RbCdCl3 (Pnma), Li on Cd's site
functional: r2SCAN+rVV10 with HSE06 band edges
zero-phonon transition energy for electron capture by the q = 0 defect: 4.09 eV
lattice relaxation energy for electron capture by the 0 charge state: 1.79 eV
average vibrational quantum for electron capture by a centre of charge 0: 29 meV
lower bound on the Huang–Rhys factor S for electron capture in charge state 0: 61.7
classical ΔE$_b$ for nonradiative electron capture at charge 0: 0.73 eV
peak emission energy E$_{em}$ for electron capture at charge 0 (if radiative): 2.30 eV

LaGa$_{0.75}$Ti$_{0.25}$O$_3$ (Pnma), configurationally random alloy
functional: r2SCAN+U
ΔH$_{mix}$: 5.1 meV per atom
symmetric Margules parameter W: 0.137 eV per shared site
spin magnetisation per atom: 0.00 μB per atom
density: 6.93 g/cm3
departure of the cell volume from Vegard's law (positive if larger): 0.2 %

Bi2Te2O5(TeO3)2 (P21/c), (001) surface, ending in O over half a plane of Te4O2 and O
functional: r²SCAN
computed electronic band gap of the surface: 3.32 eV

orthorhombic KCa$_4$(BO$_3$)$_3$ (Ama2), substitutional Si on the B site (SiB), 4b site (0.25, 0.33, 0.82), under growth conditions most favorable to the defect
functional: r2SCAN with HSE06 band edges
formation energy for E$_F$ in the middle of the band gap: 0.22 eV

PdSiSe3 (C2/m), (20-1) surface, ending in Se over Pd, from the bulk band edges
functional: r2SCAN+rVV10
ionization potential (IP): 5.75 eV

MgHgSn2P4 (I-4), Al on Mg's site
functional: HSE
trap level E$_t$ − E$_v$ (+1/0): 1.35 eV
trap depth E$_c$ − E$_t$ (+1/0): 0.00 eV

hexagonal SrIn$_2$P$_2$ (P6$_3$/mmc), H interstitial defect (H$_{i}$)
functional: r2SCAN+rVV10 with HSE06 band edges
remark: further charges may be stable
trap level E$_t$ − E$_v$ (+1/-1): 0.32 eV
trap depth E$_c$ − E$_t$ (+1/-1): 0.70 eV

monoclinic Ag$_2$ZnSiS$_4$ (Pc), small hole polaron
functional: r²SCAN
remark: no self-trapped carrier was found
self-trapping energy: 0.00 eV

sillenite Bi$_{12}$SiO$_{20}$, substitutional Sn on the Bi site (SnBi)
functional: r2SCAN with HSE06 band edges
trap level E$_t$ − E$_v$ (+1/-1): 1.97 eV
trap depth E$_c$ − E$_t$ (+1/-1): 1.64 eV

Ba2P2Se6 (P21/c)
functional: r2SCAN+rVV10 with HSE06 band edges
p-type Fermi-level pinning energy relative to the valence band maximum: -0.16 eV
n-type doping limit below the CBM: 0.53 eV

Cd2ZnTe3 (Cc), (101) surface, ending in Te over Cd2ZnTe, from the bulk band edges
functional: HSE
ionization potential (IP): 5.69 eV

K2NiF4-type Sr$_2$SnO$_4$ (I4/mmm), substitutional N on the O site (NO), 4c position, (x, y, z) = (0, 0.5, 0)
functional: r2SCAN with HSE06 band edges
remark: further charges may be stable
PL FWHM (300 K, electron capture, initial charge 0): 0.67 eV

Bi4(P2Se6)3 (P-1), As on Se's site, site 2i at 0.39 0.83 0.93
functional: r2SCAN+rVV10 with HSE06 band edges
zero-phonon transition energy for electron capture by the q = 0 defect: 1.38 eV
lattice relaxation energy for electron capture by the 0 charge state: 0.41 eV
average vibrational quantum for electron capture by a centre of charge 0: 20 meV
classical ΔE$_b$ for nonradiative electron capture at charge 0: 0.59 eV
peak emission energy E$_{em}$ for electron capture at charge 0 (if radiative): 0.98 eV
PL FWHM (300 K, electron capture, initial charge 0): 0.35 eV

orthorhombic CaLu$_2$O$_4$ (Pnma), substitutional Zr on the Lu site (ZrLu), 4c position, (x, y, z) = (0.08, 0.25, 0.89)
functional: r2SCAN with HSE06 band edges
remark: further charges may be stable
no-phonon line energy for hole trapping by the defect in charge state 0: 4.73 eV
lattice relaxation energy for hole capture by the 0 charge state: 1.03 eV
average vibrational quantum for hole capture by a center of charge 0: 65 meV
lower bound on the electron–phonon coupling strength (Huang–Rhys S) for hole capture at defect charge 0: 15.9
classical hole capture barrier from the configuration coordinate diagram (initial charge 0): 3.30 eV
emission peak energy for radiative hole capture in charge state 0: 3.69 eV

triclinic Ag$_3$Cu$_3$P$_2$S$_8$ (P1), substitutional Cd on the Ag site (CdAg), 1a position (0.01, 0.47, 0.74), optimal growth conditions for forming this defect
functional: r2SCAN with HSE06 band edges
remark: further charges may be stable
formation energy for E$_F$ in the middle of the band gap: 0.96 eV

orthorhombic Cu$_2$O$_3$ (Fdd2), Cu monovacancy (VCu), μ$_i$ fixed by the host's decomposition phases
functional: r2SCAN with HSE06 band edges
formation energy for E$_F$ in the middle of the band gap: 1.52 eV

C4H5LiO2 (C2/c), (20-1) surface, ending in H (out of H3CO) over HC, H, C, H2CO (out of H3CO) and LiC
functional: r2SCAN+rVV10
tensile surface stress τ averaged over in-plane directions: 0.0 N/m

trigonal ordered Ge$_{0.75}$Si$_{0.25}$O$_2$ (P3$_2$21), O self-interstitial (O$_{i}$), at the chemical potential limit most favorable to the defect
functional: r2SCAN with HSE06 band edges
E$_f$(q = +2, E$_F$ = E$_{VBM}$): 0.00 eV
E$_f$(q = +1, E$_F$ = E$_{VBM}$): 1.48 eV
E$_f$(q = 0, E$_F$ = E$_{VBM}$): 3.14 eV
E$_f$(q = -1, E$_F$ = E$_{VBM}$): 6.49 eV
E$_f$(q = -2, E$_F$ = E$_{VBM}$): 10.80 eV

monoclinic CoB$_2$S$_4$O$_{16}$(10$\bar{1}$) (P2$_1$/c), outermost layer O (out of 3 O), subsurface O, S, half a plane of O, O, S, BO, 2 O (out of 3 O) and Co
functional: r2SCAN+U
local magnetic moment of the topmost Co atoms: 2.56 μB

tetragonal CuFeSe$_2$(110) (P$\bar{4}$2m), outermost layer half a plane of FeSe, subsurface CuSe
functional: r²SCAN
tensile surface stress τ averaged over in-plane directions: 0.2 N/m

monoclinic HfO$_2$ (P2$_1$/c), vacancy–Li complex (V$_{Hf}$–Li$_{i}$)
functional: r²SCAN
metastable trap level E$_t$ − E$_v$ (-1/-2): 1.04 eV

tetragonal YAg$_2$(101) (I4/mmm), outermost layer Ag, subsurface Y
functional: r²SCAN
out-of-plane displacement of outer silver atoms (positive away from the slab centre): -0.21 Å

tetragonal MgCdSi$_2$P$_4$ (I$\bar{4}$), substitutional Dy on the Cd site (DyCd), at the chemical potential limit most favorable to the defect
functional: r2SCAN with HSE06 band edges
formation energy for E$_F$ in the middle of the band gap: 1.41 eV

rhombohedral ZnInGaO$_4$ (R3m), substitutional Au on the Zn site (AuZn)
functional: r2SCAN with HSE06 band edges
no. of unpaired electrons for defect charge +2: 1
no. of unpaired electrons for defect charge +1: 0.00
no. of unpaired electrons for defect charge 0: 1
no. of unpaired electrons for defect charge -1: 0.00

monoclinic Na$_2$Sb$_4$O$_7$ (C2/c), H interstitial defect (H$_{i}$), at the chemical potential limit most favorable to the defect
functional: r2SCAN with HSE06 band edges
remark: further charges may be stable
E$_f$(q = +1, E$_F$ = E$_{VBM}$): -0.97 eV
E$_f$(q = -1, E$_F$ = E$_{VBM}$): 4.30 eV

tetragonal Mg$_2$NiRh$_5$B$_2$ (P4/mbm), Cu at infinite dilution
functional: r²SCAN
remark: it replaces Ni; with a chemical potential of -0.33 eV for the replaced atom
ΔH$_{sol}$ (elemental solute reference): -0.53 eV

CuIn$_{0.875}$Al$_{0.125}$Se$_2$ (I$\bar{4}$2d), configurationally random alloy
functional: r²SCAN
volume per atom: 24.2 Å^3/atom

yavapaiite-type BaGe(PO$_4$)$_2$ (C2/m), small hole polaron
functional: r²SCAN
self-trapping energy: 0.77 eV
trap level above the valence band edge: 2.43 eV
strain energy of the distorted lattice: 1.66 eV
hopping energy barrier E$_{hop}$: 0.09 eV

tetragonal AgZn$_2$AlSe$_4$ (I$\bar{4}$2m), substitutional Li on the Zn site (LiZn)
functional: r2SCAN with HSE06 band edges
remark: further charges may be stable
no. of unpaired electrons for defect charge 0: 1
no. of unpaired electrons for defect charge -1: 0.00

marcasite-type NiSe$_2$(100) (Pnnm), outermost layer half a plane of Ni, subsurface Se
functional: r²SCAN
E$_{surf}$: 0.54 J/m^2

monoclinic La$_3$AlCrS$_7$(100) (P2$_1$), outermost layer La, subsurface LaS$_2$, from the bulk band edges
functional: r²SCAN
ionization potential (IP): 2.99 eV

monoclinic Ba$_3$Al$_2$S$_6$(11$\bar{1}$) (C2/c), outermost layer BaS, subsurface S, from the bulk band edges
functional: HSE
electron affinity: 1.50 eV